Simulation summary

[r2SCAN] YHfSbO6 (space group P-1): net magnetic moment μ = 0.00 μB per atom
[r2SCAN] tetragonal samarium manganese cobalt silicide SmMnCoSi₂ (space group I4̄m2): shear modulus G = 88 GPa, Young modulus = 208 GPa